ωB97M-V/SMD//B3LYP-D4 run on the first transition state in the aqueous cleavage of the Si-Ge bond of Si(GeH3)2(OH)-GeH3 (a cluster model of SiGe) by water (helped by NH3), 3 further explicit waters, etchant at 1 mol/L, direct path with no adduct; at this point: Si-O forms, Si-Ge breaks and H transfer finished: Si-Ge Wiberg bond order (bond to the leaving group) = 0.69, charge of the central Si in Knizia's intrinsic atomic orbital scheme = 0.85 e, net atomic charge of the leaving Ge from IAO population analysis = -0.05 e, forming-bond Si–O Wiberg index = 0.40